r2SCAN+D3(BJ) run on C6H2F4O2 (#14), ε_biax = +3% in the (010) plane, all other strains zero finished: computed energy gap = 3.28 eV
DFT (LDA) run on Al4NAs3 (#25) finished: computed energy gap = 0.00 eV
DFT-HSE06 run on inverse perovskite InSc3N, +1.5% [001] uniaxial strain finished: computed energy gap = 0.00 eV
DFT-HSE06 run on Hf2NbSe2Te4 (#156) finished: computed energy gap = 0.00 eV
HISS run on C2H4N2NiS4 (#14) finished: computed energy gap = 3.80 eV
vdW-DF-cx run on AgMg2O6I (#146), ordered, space group R3, 62% unlike pairs finished: computed energy gap = 0.00 eV
mBEEF run on PtPd3P (C2/m), -1% biaxial strain in the (001) plane finished: computed energy gap = 0.00 eV
HISS run on ZnSe (#186), -1.6% [11-20] uniaxial strain finished: computed energy gap = 2.91 eV [measured: unstrained ZnSe (F-43m): band gap 2.6 eV (300 K)]
WC run on Ti2CrSiC4 (#156) finished: computed energy gap = 0.00 eV
GW (G0W0 from r2SCAN) run on In7P4As3 (#160), ordered, space group R3m, 29% unlike pairs finished: computed energy gap = 0.76 eV
DFT-HSE06 run on Pt2Ni2AgRu3 (P1) finished: computed energy gap = 0.00 eV
DFT-HSE06 run on In7P5As2 (I-4m2), +1.5% biaxial strain in the (100) plane finished: computed energy gap = 0.84 eV
DFT-HSE06 run on chalcopyrite ZnSiP2, (110) plane strained biaxially by -1.6% finished: computed energy gap = 1.80 eV [measured: unstrained ZnSiP2 (chalcopyrite, I-42d): band gap 2.1 eV]
DFT-HSE06 run on CuAu-ordered InCuS2 (#115), +1% [110] uniaxial strain finished: computed energy gap = 1.22 eV [measured: unstrained InCuS2 (I-42d): band gap 1.53 eV (bulk)]
DFT-r2SCAN run on AuHf4GeC2 (#187), (0001) plane strained biaxially by +1.5% finished: computed energy gap = 0.00 eV
v2-sregTM run on Cs4BiAsO5 (Cm) finished: computed energy gap = 2.66 eV
DFT-HSE06 run on BaTi2InO6 (Cm) finished: computed energy gap = 1.13 eV
GW (G0W0 from r2SCAN) run on TlOsBr6 (#166) finished: computed energy gap = 1.52 eV
OFR2 run on ordered Zr0.5Ti2.5O4 (#65) finished: computed energy gap = 0.00 eV
DFT-HSE06 run on InCu3AuAg (#164), ordered, space group P-3m1, 100% unlike pairs finished: computed energy gap = 0.00 eV
MS0 run on Sn2ZrS6, sheet finished: computed energy gap = 1.49 eV
rev-vdW-DF2 run on ordered GaTe0.25Se0.75 (#8), +2.4% [010] uniaxial strain finished: computed energy gap = 0.30 eV
DFT-HSE06 run on ZnCd2Mg2Se5 (#8) finished: computed energy gap = 2.43 eV
DFT-r2SCAN run on AlLaPAs (#8) finished: computed energy gap = 0.36 eV